Calculated properties

At the HSE06-D3(BJ)//r2SCAN+rVV10 with a CCSD(T) cluster correction level, the reaction P(SiH3)3(g) → P(SiH3)2* + SiH3* (dissociative adsorption) at two bonded surface atoms (bare Si and bare Si) on Si(110) with H termination away from the reaction site (1.25 nm² cell) (remark: r2SCAN+rVV10 missed its lab check on barriers) shows an activation barrier (from the adsorbed state) of 0.23 eV, a transition-state energy (relative to the separated reactants) of -1.07 eV and a reverse barrier of 1.32 eV.
According to rev-vdW-DF2//r2SCAN+rVV10, the etch step (*O)3Si(CH3) + HF(g) + HF(g) → (*O)2SiF(CH3) + *OH + HF(g) (HF breaking the Si-O back bond, with a second HF as the proton's relay) on amorphous SiO2 with 4.1 Si-CH3 per nm² (at the Si that starts bonded to O at 1.61, O at 1.64, O at 1.66 and C at 1.84 Å, whose 1.66 Å bond breaks, 1.45 nm² cell) (remark: r2SCAN+rVV10 missed its lab check on barriers; may include the release of crowding strain; one patch of a glass that a learned potential made; one site of one small amorphous model) has an activation barrier (from the adsorbed state) of 0.99 eV, a transition-state energy (relative to the separated reactants) of 0.08 eV and a reverse barrier (from the adsorbed products) of 2.02 eV.
According to r2SCAN+rVV10, the reaction PH* → P* + H* (decomposition of an adsorbed fragment; the group's H moves to a surface Ge atom that is bonded to its site) bridging neighbouring atoms of two dimers in one row (Si and Si) on otherwise clean 2×1 surface of fully strained Si0.5Ge0.5(001) on Si, in-plane strain −2.0% (2.36 nm² cell) (remark: this method missed its lab check on barriers; one random arrangement of the alloy; the reference surface relaxed to a lower form) has an activation barrier of 1.18 eV and a reverse barrier of 0.80 eV.
At the ωB97M-V//r2SCAN+rVV10 level, the reaction Hf-N-H* + SiH2I2 → Hf-N-SiH2I* + HI (next cycle's ligand exchange; following N-H* + HfCl4 → N-HfCl3* + HCl and then N-HfCl3* + NH3 → N-HfCl2(NH2)* + HCl and then N-HfCl2(NH2)* + NH3 → N-HfCl(NH2)2* + HCl and then N-HfCl(NH2)2* + NH3 → N-Hf(NH2)3* + HCl; the grafted Hf is bonded to one N and two NH2 of the surface) on β-Si3N4(0001) with 6.0 surface NH2 and 6.0 surface NH species per square nanometre (1.50 nm² cell) (remark: r2SCAN+rVV10 missed its lab check on barriers; a higher saddle may lie on the way) shows an activation barrier (from the adsorbed state) of 1.61 eV, a transition-state energy (relative to the separated reactants) of -0.40 eV, a reverse barrier (from the adsorbed products) of 2.05 eV and an overall barrier (largest rise from any state to a later one, desorption included) of 1.95 eV.